DFT results

TiAlGa<sub>2</sub>O<sub>6</sub> (space group R3); RPBE (remark: doubtful: it includes the strain energy of another functional's geometry); alloy formation enthalpy from the R3 parent compounds TiAl<sub>3</sub>O<sub>6</sub> and TiGa<sub>3</sub>O<sub>6</sub> 7.018 meV/atom